Within DFT (r2SCAN), monoclinic Y3HfZr2P6 in #12 is found to have a mean distance from Hf to its 6 nearest neighbours of 2.654 Å and a mean distance from Zr to its 6 nearest neighbours of 2.677 Å.
Within DFT (r2SCAN), monoclinic NaHfZrN3 in #12 is found to have a mean distance from Hf to its 6 nearest neighbours of 2.233 Å and a mean distance from Zr to its 6 nearest neighbours of 2.246 Å.
Within r2SCAN+D3(BJ), monoclinic Hf2SnSe5Te in #8 is found to have a mean distance from Hf to its 6 nearest neighbours of 2.698 Å.
Pb2HfTiO6 in Cm was studied in DFT (PBEsol), where its mean distance from Hf to its 6 nearest neighbours equals 2.072 Å and its mean distance from Ti to its 6 nearest neighbours equals 1.990 Å.